Computed values

* ferroelectric o-phase (Pca21) Hf$_{0.5}$Zr$_{0.5}$O$_{2}$ (001) layer between two grounded Mo (110) contacts, 8 cation planes thick, ordered alloy, at +2% biaxial strain, bcc Mo strained to fit the film, abrupt single-domain model, polarization counted from cubic fluorite, planes counted from the interface that the polarization points away from: r2SCAN+rVV10 (remark: not checked against measurements) cation–anion polar displacement along the film normal in cation plane 2 0.26 Å, cation–anion polar displacement along the film normal in cation plane 3 0.27 Å, cation–anion polar displacement along the film normal in cation plane 4 0.27 Å, cation–anion polar displacement along the film normal in cation plane 5 0.28 Å, cation–anion polar displacement along the film normal in cation plane 6 0.28 Å, cation–anion polar displacement along the film normal in cation plane 7 0.29 Å